Crystal	Case	Method	¹⁷O A_iso [MHz]	¹⁷O dipolar hyperfine coupling T (A∥ = a_iso + 2T) [MHz]	Voronoi atomic spin population ρ [electrons]
monoclinic HfO₂	C_O–Nb_Hf pair, charge -2, spin 1/2, on the O site with 4 Hf at a mean 2.20 Å, about C1 symmetry, nucleus: O with 2 Hf at 2.03 to 2.09 Å and 1 Nb at 2.10 Å, 2.1 Å from the atom with the most spin	PBEsol on HSE06 geometries	4.39	-2.38	0.037